Simulation summary

Q: What does DFT-r2SCAN give for a neutral nickel antisite on the tungsten site in WCoNi2 in I-4m2 (supercell size: 32 atoms)?
A: The density of electronic states g(E) within roughly 0.4 eV on either side of the Fermi level is 0.944 states/eV per atom.

Task: estimate the BEEF-vdW result for Ta substituting for Zr (14-fold site) in Zr9Mo4O3 in P63/mmc (1 in 18).
Answer: density of electronic states g(E) within roughly 0.4 eV on either side of the Fermi level 0.717 states/eV per atom